- fluorosilicate glass (SiOF) with 7% F (modelled as Si36F8O68), reaction Si-F + HBr → Si-Br + HF of one molecule with one Si-F bond, at one 1.58 Å bond picked as typical, with the attacked Si bonded to F at 1.58, O at 1.60, O at 1.60 and O at 1.63 Å, and the leaving F to 1 Si: PBE0-D3(BJ) on r²SCAN+rVV10 geometries (remark: the same calculation in r2SCAN+rVV10 missed its lab check on reaction energies; the glass is a bond-switching model) ΔE$_{rxn}$ (vs. free molecule + empty glass, by-product removed to the gas phase, negative = favourable) 0.59 eV
- breakdown of CH$_3$C(CH$_2$)NC(CH$_3$)N already adsorbed on copper (111) into CH$_3$C(CH$_2$)N* and CH$_3$CN*: optB88-vdW//rev-vdW-DF2 (remark: not checked against measurements) reaction energy E$_{rxn}$, non-interacting separate adsorbates 0.71 eV
- hydroxylated monoclinic ZrO2(-111), with 4.5 bridging OH per nm², reaction AcOH → OAc* + H* (by O-H scission; AcOH = acetic acid), 1.33 nm² cell: ωB97M-V//r²SCAN+rVV10 (remark: not checked against measurements) ΔE$_{rxn}$ (separated reactants → adsorbed products) -1.59 eV
- CNH* → CN* + H* on the Sc/Si-terminated ScSi(010) surface (lattice constants c < a < b): r²SCAN+rVV10//rev-vdW-DF2 (remark: not checked against measurements; the program warned about an electronic state) reaction energy E$_{rxn}$, non-interacting separate adsorbates -0.64 eV
- step H$_2$* + F* → HF* + H* on the (111) facet of Ir: rev-vdW-DF2 (remark: not checked against measurements) reaction energy E$_{rxn}$, non-interacting separate adsorbates -0.87 eV
- breakdown of SiH$_3$SiH$_2$ already adsorbed on nickel (111) into SiH$_3$* and SiH$_2$*: rev-vdW-DF2 (remark: not checked against measurements) reaction energy E$_{rxn}$, non-interacting separate adsorbates -1.28 eV
- the reaction C2H2* → 2 CH* on Rh(111) precovered with 3.0 CHC per nm², 1.01 nm² cell: RPBE//rev-vdW-DF2 (remark: not checked against measurements) reaction energy E$_{rxn}$, non-interacting separate adsorbates -0.59 eV
- Si(100)-(2×1), with one H on each dimer atom, reaction Si-H* + Mo(MeCp)(CO)2(NO) → Si-Mo(CO)2(NO)* + MeCpH (Mo(MeCp)(CO)2(NO) = dicarbonyl(methylcyclopentadienyl)(nitrosyl)molybdenum), 1.18 nm² cell: rev-vdW-DF2//r²SCAN+rVV10 (remark: not checked against measurements) ΔE$_{rxn}$ (separated reactants → adsorbed products) 0.87 eV, energy of the separated products relative to the separated reactants 1.61 eV, E$_{des}$ of the gaseous product 0.74 eV